Simulation summary

compound	symmetry	system	functional	remark	result
MoSiC2	P3m1	-	PW91	doubtful: it includes the strain energy of another functional's geometry	enthalpy of formation 0.24 eV per atom
Al1 As3 Ga1 In2 P1	Cm, monoclinic	-	DFT (PBEsol)	-	speed of sound (shear waves, polycrystal) 2.656 km/s; θD^el 302.7 K
Al2 As3 In2 N1	P3m1, trigonal	-	DFT (PBEsol)	-	enthalpy of formation -0.21 eV per atom
NaBiS2 (sodium bismuth sulfide)	R-3m, rhombohedral	(11-20) surface plane, 4.0 Å film	WC	-	VBM depth below vacuum 4.87 eV
W3MoSe4Te4	P3m1	neutral W vacancy (next to 6 Se), 36-atom cell, from the pure elements	PET-OMat-S (machine-learned potential)	doubtful: it includes the strain energy of another functional's geometry	defect formation enthalpy ΔHf 3.76 eV
α-silicon nitride	P31c, trigonal	substitutional carbon impurity at the nitrogen site (C_N) (site 4 of 4), 1 in 16	rev-vdW-DF2	doubtful	net spin magnetic moment per cell 0.999 μB
D023 ZrAl3	I4/mmm	neutral Zr-on-Al antisite (site 2 of 3), 32-atom cell, Zr-rich	PET-OMat-S (machine-learned potential)	-	defect formation enthalpy ΔHf 0.07 eV
Ta2O5 (tantalum pentoxide)	Cmmm, orthorhombic	(0 1 0) surface plane, 13.0 Å film	SevenNet-0 (machine-learned potential)	-	E_surf 0.61 J m⁻²